MgCd2Te2S [Imm2]
functional: LAK
remark: doubtful: it includes the strain energy of another functional's geometry
energy of mixing ΔE_mix (reference states: MgCd2S3 and MgCd2Te3, both in space group Imm2): 18.74 meV per atom